DFT results

Compound	Symmetry	Functional	Volume [Å³/atom]
hexagonal La6RhGe2	P-62m	DFT (r2SCAN)	29
monoclinic PbVI4	C2/m	r²SCAN+U+rVV10	38
tetragonal BaCa4Au4	P42/n	DFT (r2SCAN)	32
tetragonal TaVMoRu	P4mm	DFT (r2SCAN)	15